Computed values

We ran PBEsol on D024 Pd3Zr in P63/mmc, hexagonal (remark: without LO-TO splitting) and found that its highest zone-center phonon is 219 cm⁻¹.